Relaxed structures from a DFT study of interstitial Si near the interface of HfO2/SiO2 on Si(001)

They can include metastable forms and reference structures, such as a clean host or a free molecule. Learned potentials proposed many of the starting structures, and made any amorphous part.

A periodic cell (H8Hf66O260Si245, charge +2), relaxed in HSE06:
579
Lattice="10.8885 10.8885 0 -10.8885 10.8885 0 1.0762 -0.3654 37.9438" pbc="T T T"
O -8.033 13.606 0.137
O 2.862 13.603 0.118
O -2.561 8.09 0.188
O -2.555 18.991 0.206
Si -1.433 9.257 0.274
Si -6.861 14.734 0.296
Si 4.035 14.73 0.278
Si -1.417 20.147 0.278
Si 1.599 1.721 0.423
Si 2.007 7.051 0.396
Si -6.776 9.381 0.415
Si 4.114 9.374 0.421
Si 1.609 12.602 0.407
Si 2.017 17.935 0.383
Si -3.688 6.962 0.492
Si -3.669 17.852 0.517
Si -1.706 3.561 0.611
Si -3.379 12.679 0.59
Si 7.511 12.671 0.585
Si -1.704 14.453 0.617
Si 0.256 19.03 1.548
Si 0.246 8.149 1.552
Si -8.049 10.936 1.61
Si 2.841 10.933 1.612
Si 3.03 5.455 1.726
Si -5.247 8.189 1.739
Si 5.644 8.187 1.747
Si -2.405 10.896 1.72
Si 8.491 10.896 1.72
Si -5.214 13.668 1.661
Si 5.676 13.663 1.652
Si 3.038 16.338 1.713
Si -2.571 5.377 1.788
Si 0.116 13.64 1.84
Si -2.56 16.265 1.808
Si 0.108 2.76 1.851
Si -1.098 6.785 2.988
Si -9.346 9.53 2.987
Si 1.538 9.533 2.993
Si -3.851 9.561 3.044
Si 7.043 9.564 3.046
Si -6.612 12.26 2.971
Si 4.281 12.26 2.969
Si -1.085 17.677 2.996
Si -3.955 4.102 3.145
Si 1.564 4.152 3.067
Si -6.533 6.792 3.115
Si 4.353 6.795 3.124
Si 1.571 15.036 3.057
Si -1.093 1.289 3.185
Si -1.09 12.174 3.181
Si -3.955 14.991 3.154
Si -2.53 2.705 4.421
Si 0.219 5.485 4.432
Si -7.963 8.186 4.365
Si -2.475 8.157 4.36
Si 2.922 8.188 4.375
Si -5.252 10.911 4.372
Si 5.642 10.914 4.375
Si -7.953 13.621 4.368
Si -2.526 13.59 4.421
Si 2.941 13.623 4.365
Si 0.231 16.371 4.43
Si -2.469 19.049 4.362
Si -5.231 5.462 4.522
Si -10.616 10.833 4.478
Si 0.27 10.834 4.487
Si -5.233 16.352 4.529
Si -6.594 9.537 5.742
Si 4.298 9.541 5.746
Si -1.149 4.086 5.758
Si 4.262 4.076 5.785
Si -3.82 6.829 5.79
Si 1.577 6.841 5.764
Si -1.141 9.491 5.777
Si -3.895 12.246 5.759
Si -9.273 12.253 5.773
Si 1.621 12.257 5.773
Si 6.996 12.252 5.764
Si -1.142 14.976 5.752
Si 4.268 14.966 5.784
Si -3.817 17.72 5.79
Si 1.587 17.734 5.759
Si -1.133 20.387 5.775
Si 0.223 2.723 7.112
Si -2.485 5.444 7.148
Si 2.921 5.468 7.114
Si -5.218 8.187 7.115
Si 0.218 8.155 7.147
Si 5.678 8.191 7.118
Si -7.927 10.898 7.139
Si -2.515 10.881 7.089
Si 2.968 10.906 7.143
Si 8.387 10.89 7.089
Si -5.238 13.613 7.115
Si 0.229 13.617 7.109
Si 5.655 13.619 7.122
Si -2.478 16.334 7.142
Si 2.933 16.367 7.109
Si 0.227 19.051 7.14
Si -1.158 12.247 8.441
Si -1.16 1.366 8.463
Si -3.876 4.083 8.485
Si 1.571 4.109 8.463
Si -6.577 6.81 8.475
Si -1.134 6.804 8.514
Si 4.31 6.805 8.462
Si -9.302 9.526 8.484
Si -3.854 9.544 8.472
Si 1.588 9.526 8.473
Si 7.058 9.546 8.467
Si -6.565 12.262 8.49
Si 4.336 12.266 8.501
Si -3.873 14.965 8.467
Si 1.582 15.013 8.451
Si -1.123 17.7 8.502
Si -2.527 2.716 9.846
Si 2.966 2.776 9.803
Si 5.667 5.442 9.826
Si -5.222 5.452 9.849
Si -7.919 8.178 9.845
Si -2.517 8.177 9.846
Si 2.97 8.176 9.829
Si 8.395 8.179 9.846
Si -5.191 10.908 9.834
Si 0.182 10.868 9.791
Si 5.734 10.911 9.831
Si 11.072 10.87 9.809
Si -2.523 13.59 9.82
Si 2.977 13.691 9.794
Si 0.238 16.344 9.843
Si 0.222 5.435 9.856
Si 1.574 1.384 11.05
Si 1.585 12.281 11.006
Si 4.41 9.516 11.142
Si -1.172 14.983 11.133
Si -1.194 4.103 11.187
Si 4.334 4.096 11.225
Si -3.887 6.829 11.207
Si 1.598 6.81 11.179
Si 7.022 6.807 11.173
Si -6.521 9.54 11.178
Si -1.177 9.539 11.219
Si 9.727 9.538 11.243
Si -3.856 12.239 11.24
Si 1.602 17.705 11.203
Si 7.043 12.247 11.27
Si 4.33 14.999 11.251
Si 3.035 10.998 12.287
Si 0.188 2.665 12.407
Si -7.914 10.976 12.381
Si 0.205 13.565 12.363
Si 0.22 8.167 12.52
Si -2.509 16.346 12.521
Si -2.532 5.496 12.575
Si 2.985 5.501 12.556
Si -5.193 8.198 12.62
Si 5.728 8.158 12.594
Si -2.561 10.842 12.648
Si -5.194 13.614 12.611
Si 5.689 13.625 12.637
Si 2.98 16.402 12.597
Si 0.241 19.064 12.56
Si 8.353 10.85 12.674
Si 1.728 9.613 13.561
Si 1.542 4.059 13.679
Si -9.213 9.615 13.737
Si 1.557 14.906 13.693
Si -1.106 12.244 13.813
Si -1.144 6.863 13.949
Si -6.596 12.215 13.889
Si 4.291 12.188 13.886
Si 9.802 12.223 13.899
Si -1.131 17.69 13.897
Si -3.872 4.141 14
Si 4.306 6.866 13.99
Si -6.638 6.952 14.029
Si -3.826 14.993 13.957
Si -3.869 9.494 14.148
Si 7.04 9.463 14.12
Si 0.555 11.059 14.927
Si 2.637 2.531 15.023
Si 0.064 5.205 15.044
Si 3.311 8.744 15.035
Si 2.609 13.339 15.047
Si 0.069 16.052 15.033
Si 0.573 0.207 15.148
Si -2.143 2.995 15.14
Si -7.591 8.817 15.216
Si -5.774 10.433 15.206
Si 5.11 10.373 15.163
Si -2.134 13.849 15.155
Si 5.918 5.711 15.272
Si -5.038 5.793 15.277
Si 8.267 7.82 15.436
Si -2.651 7.871 15.516
O 1.585 1.412 15.578
O -1.039 4.114 15.637
O 1.541 12.204 15.577
O -1.021 14.958 15.649
O 7.077 6.754 15.748
O -3.823 6.769 15.752
H 0.863 16.669 16.12
H 0.824 5.806 16.162
O 0.147 10.066 16.183
O 3.076 3.342 16.366
O 3.059 14.119 16.41
O 2.441 8.564 16.452
O -2.689 13.092 16.501
O 8.22 13.123 16.491
H 5.338 10.773 16.582
H -5.5 10.87 16.606
O 0.333 21.182 16.565
O 5.289 5.2 16.685
O -8.344 8.751 16.709
O 5.091 16.344 16.689
O -1.938 18.938 16.928
O -2.092 8.089 17.076
Si 1.177 9.281 17.152
Si 1.306 20.306 17.538
O 6.594 14.603 17.837
Si 2.621 3.39 17.906
O 0.347 8.229 18.017
Si -2.914 13.537 18.032
Si 7.928 13.702 17.962
Si 2.66 14.278 17.955
O -0.74 16.794 17.98
O 1.114 4.025 18.052
O -0.883 5.959 18.111
O -4.366 14.248 18.115
O 1.148 14.863 18.137
Si -5.482 15.422 18.132
Si 5.367 15.614 18.085
Si -1.094 7.556 18.245
O 1.786 10.378 18.174
Si -1.032 18.377 18.155
O 0.38 19.151 18.189
O -1.578 3.498 18.493
O -8.244 12.798 18.526
O -1.587 14.372 18.474
O 3.893 4.148 18.609
O 3.911 15.085 18.608
Si -0.324 4.529 18.651
O 2.741 12.811 18.66
Si -0.321 15.386 18.655
O -8.988 10.309 18.758
O 7.453 12.541 18.947
O -3.042 12.265 19.008
Si 1.91 11.575 19.178
O 6 5.54 19.263
O -4.945 5.657 19.286
Si -8.835 11.714 19.541
O -1.792 18.556 19.608
O -1.551 7.963 19.79
O 6.925 10.134 19.815
O 0.537 12.146 19.823
Si 2.323 6.55 19.914
O 0.596 1.404 19.999
O -4.092 10.062 20.032
O -0.059 4.738 20.235
Si 7.554 11.565 20.198
O -0.178 15.593 20.247
Si -3.19 11.383 20.334
O 4.318 8.76 20.356
O 1.878 8.095 20.46
O 2.695 10.877 20.484
O 9.123 11.36 20.513
O -1.627 10.978 20.747
Si -4.422 5.287 20.769
Si -4.569 16.134 20.821
Si 2.916 9.228 20.904
O -7.939 11.588 20.878
O -2.983 4.617 21.01
Hf 6.184 8.814 21.019
Si -0.483 1.156 21.142
Si -0.367 11.89 21.128
O -3.127 15.502 21.194
Si -1.55 18.833 21.19
O 2.968 5.862 21.281
O 5.126 4.335 21.441
Si -1.467 8.123 21.41
Hf -4.803 8.844 21.379
O 6.273 6.734 21.488
O -4.369 6.764 21.465
O 6.863 12.154 21.539
O 5.41 15.172 21.491
O -0.412 19.858 21.49
O -3.727 12.129 21.652
O 3.209 13.829 21.666
O 3.231 16.601 21.676
Hf -1.133 4.542 21.818
O -6.679 8.213 21.811
Hf -1.208 15.379 21.848
O -0.78 13.264 21.938
O -0.864 2.503 22.041
O 7.993 8.472 21.968
Si 3.683 4.636 22.075
O -1.503 6.63 22.118
O -2.883 8.673 22.12
O -0.232 8.839 22.114
Si 3.937 15.207 22.104
O -1.424 17.456 22.113
O 2.791 3.291 22.235
O 1.612 18.611 22.154
O 0.61 11.263 22.301
Si 3.069 18.079 22.326
O 10.967 11.205 22.404
Hf 2.756 12.06 22.387
O 2.783 9.52 22.519
O 5.684 9.852 22.572
O -5.484 10.347 22.574
Hf -7.777 12.034 22.785
Hf 0.715 20.161 23.084
O 0.395 4.915 23.18
O -8.288 10.025 23.23
O 0.357 15.665 23.219
Hf 7.545 6.719 23.28
Hf -3.261 6.759 23.32
Hf 6.37 11.757 23.407
O 4.283 11.682 23.475
Hf -4.325 11.818 23.532
Hf 0.928 9.45 23.614
O -6.017 12.899 23.607
O 1.527 1.866 23.718
O 3.635 5.023 23.69
O 1.601 13.034 23.651
O -4.477 5.21 23.819
O 3.777 15.304 23.77
O -4.481 16.002 23.799
O -2.074 4.906 23.896
O -2.081 15.797 23.945
O -4.969 7.782 23.972
Hf -0.443 12.631 24.017
O -2.463 12.985 24.019
O 3.391 18.104 24.011
Hf -0.531 1.552 24.051
O 5.933 7.686 24.128
Hf -6.479 9.317 24.114
O 8.27 12.813 24.13
Hf 1.833 3.869 24.162
Hf 4.521 9.316 24.276
Hf 1.815 14.928 24.386
O 0.646 7.765 24.629
O 0.572 18.755 24.621
O 3.501 7.566 24.653
O -0.226 10.757 24.743
O 5.831 13.272 24.666
Hf -0.56 16.999 24.727
Hf -0.505 6.034 24.756
O -2.115 7.482 24.818
O 10.621 10.595 24.765
O -2.181 18.356 24.775
O 2.574 10.078 24.915
O -4.699 10.237 24.895
Hf 7.412 14.575 24.869
Hf 4.991 6.036 24.984
O 6.303 10.464 24.957
Hf -3.463 14.599 25.015
Hf 5.068 17.037 25.009
O -7.214 11.252 25.07
O 0.076 3.124 25.259
O 0.08 13.99 25.382
O -4.31 12.614 25.535
O 1.316 5.462 25.563
O 1.273 16.467 25.567
Hf -6.358 13.095 25.774
O -5.383 14.918 25.843
O 2.713 3.055 25.858
O -7.213 8.801 26.003
O 2.628 13.947 26.004
O 5.618 15.284 26.019
Hf 2.101 18.3 26.007
Hf 2.145 7.18 26.084
Hf 4.518 13.617 26.2
O 6.693 6.206 26.333
O -4.228 6.507 26.365
O 4.575 9.356 26.404
O -2.265 9.808 26.52
O 3.664 16.936 26.473
O -1.126 6.022 26.641
O 3.766 5.976 26.615
O 8.455 9.715 26.584
O -1.149 16.874 26.608
O -3.022 3.703 26.805
Hf 8.275 7.552 26.802
Hf -2.569 7.658 26.819
Hf 10.35 10.378 26.781
Hf -4.082 10.696 26.758
O 1.431 0.813 26.887
O 1.255 9.045 26.934
Hf 6.431 10.348 26.936
Hf 2.922 10.403 26.924
Hf -7.931 10.499 26.928
Hf -0.37 10.472 26.894
O 1.422 11.705 26.913
O -2.965 14.625 26.926
O 1.212 20.039 26.874
O 9.882 12.33 26.961
O 4.59 11.845 27.138
O -0.999 12.356 27.12
Hf 0.891 2.721 27.155
Hf 0.871 13.608 27.312
O -6.186 11.725 27.355
O -4.38 8.902 27.607
O 6.644 8.529 27.736
Hf -4.385 4.996 27.864
Hf -4.417 15.777 27.894
O 7.124 12.012 27.958
O -0.94 18.809 28.031
O -0.939 7.937 28.093
O 1.918 17.877 28.089
O -0.608 3.878 28.177
O 1.982 6.888 28.184
O -3.653 12.024 28.225
O 4.928 14.348 28.159
Hf 8.771 13.347 28.27
O -0.558 14.817 28.257
O 2.185 3.744 28.356
Hf -2.088 13.405 28.432
O -6.003 14.471 28.38
O 2.234 14.729 28.372
Hf 3.269 16.482 28.513
Hf 3.349 5.393 28.554
O -2.886 6.178 28.553
O -2.904 17.014 28.586
Hf -0.965 5.825 28.783
O -5.721 6.366 28.824
Hf -0.981 16.756 28.795
O -8.169 9.732 28.879
O 2.671 9.72 28.915
O -0.286 10.338 28.904
O 10.538 10.338 28.864
O 5.202 6.267 28.967
Hf 0.802 8.468 29.042
Hf 0.764 19.443 29
Hf -5.326 12.742 29.249
Hf 5.621 12.7 29.198
O 7.213 14.34 29.348
O 0.83 1.875 29.398
Hf -5.15 8.37 29.41
O 5.389 10.423 29.41
O 0.912 12.784 29.378
Hf 5.797 8.141 29.488
O -3.645 14.352 29.455
O -5.516 10.483 29.707
O 3.74 12.38 29.847
O -7.207 12.378 29.892
O 0.152 6.876 30.143
O 0.156 17.839 30.128
O 9.122 12.711 30.173
Hf 2.364 13.86 30.247
Hf 2.29 2.919 30.265
O -1.63 12.772 30.295
O 2.882 5.017 30.431
O -3.55 8.209 30.393
O 2.967 15.972 30.397
O 7.393 8.111 30.487
Hf -7.337 10.362 30.546
Hf 3.626 10.351 30.488
Hf -0.021 11.381 30.631
Hf 10.812 11.375 30.579
O -1.373 4.617 30.761
O -1.374 15.554 30.784
O -6.53 8.464 30.88
O 4.437 8.517 30.925
O 0.808 9.338 30.925
O 0.836 20.272 30.898
O 5.816 13.372 31.202
O -5.091 13.397 31.267
Hf -3.001 14.149 31.447
Hf 7.894 14.12 31.366
O 1.913 0.85 31.608
O 1.944 11.738 31.569
O 1.012 3.665 31.708
O 1.053 14.594 31.655
Si -0.352 4.48 32.003
Si -3.206 8.395 31.962
Si 7.707 8.39 32.041
Si -0.323 15.389 31.99
O 3.441 3.335 32.137
O -3.863 4.91 32.056
O 3.489 14.237 32.089
O -3.842 15.827 32.127
O -1.755 7.813 32.207
Hf 0.232 7.839 32.192
Hf 0.268 18.754 32.184
O 2.38 7.185 32.26
O -3.436 9.94 32.337
O 7.444 9.954 32.323
O -1.036 11.004 32.305
O 9.835 11.041 32.291
O 2.388 18.089 32.263
O -1.715 18.742 32.298
Hf 2.475 5.155 32.508
Si 4.824 13.453 32.512
Hf 2.519 16.073 32.495
O -3.118 12.586 32.631
O 7.752 12.602 32.609
Si -6.101 13.46 32.551
O 0.347 16.698 32.635
O 0.314 5.791 32.651
O -7.732 9.821 32.69
O 3.164 9.819 32.657
O -4.423 7.577 32.761
O 4.259 11.954 32.82
O 6.488 7.598 32.857
Si 8.365 11.155 32.939
O -6.658 11.961 32.877
O 4.713 5.952 32.989
Hf 4.014 7.938 33.01
Hf -6.844 7.95 32.977
Si -2.511 11.136 32.951
Si 2.733 11.345 32.968
Si -8.183 11.35 33.005
O 4.703 16.823 32.952
O -1.172 3.575 33.095
Si -4.535 5.918 33.095
O -1.124 14.467 33.089
Si 6.359 5.938 33.163
O 5.431 14.155 33.841
O -5.478 14.172 33.871
O 0.264 8.705 33.955
O 0.307 19.604 33.96
O 1.893 0.769 34.322
O 1.918 11.667 34.281
O 2.434 16.092 34.438
O 2.413 5.211 34.455
O -3.713 5.817 34.493
O -2.662 10.954 34.565
O 8.222 10.963 34.551
O -3.706 16.705 34.556
Si -0.933 3.421 34.761
O 3.363 7.631 34.84
Si -0.911 14.308 34.757
O 3.409 18.502 34.816
O 0.594 2.865 35.083
O 0.613 13.745 35.081
O -1.661 7.45 35.244
O 3.462 2.515 35.333
O -1.282 4.897 35.298
O -2.113 13.381 35.258
O 3.476 13.403 35.304
O 8.76 13.382 35.275
O -1.256 15.782 35.299
O -1.627 18.334 35.263
Si -0.174 8.13 35.393
Si 1.95 12.817 35.443
Si -5.802 13.666 35.407
Si 5.097 13.662 35.385
Si -0.139 19.02 35.392
Si 1.931 1.937 35.462
Si -2.431 6.046 35.486
Si 2.403 6.458 35.481
O -4.708 12.449 35.545
O 6.175 12.436 35.536
Si -2.4 16.932 35.513
Si 2.44 17.344 35.463
Si -3.097 12.126 35.59
Si 7.786 12.119 35.592
O 0.895 6.973 35.745
O 0.935 17.866 35.737
O -0.108 9.218 36.617
O -5.474 14.684 36.631
O 5.425 14.68 36.609
O -0.084 20.102 36.623
O 1.856 1.245 36.918
O 2.841 5.9 36.932
O 1.881 12.114 36.893
O 2.873 16.782 36.916
O -3.056 5.994 36.976
O -3.015 16.867 37.005
H -5.055 9.582 37.143
H 5.832 9.573 37.147
O -2.742 11.675 37.082
O 8.139 11.657 37.081
H -0.16 3.612 37.218
H -0.167 14.503 37.221
O -6.784 7.884 37.885
O 4.105 7.877 37.892
